Simulation summary

DD-RSH-CAM run on Ba5SSe4 (space group Immm), +2.4% uniaxial strain along [010], other dimensions held finished: calculated E_gap = 3.49 eV
DFT-HSE06 run on MnZn3O4 (space group P-43m) (remark: doubtful) finished: calculated E_gap = 1.40 eV